Formula	Symmetry	Functional	Average volume per atom [Å3/atom]
MgTiPt2	P4/mmm	r2SCAN	15.5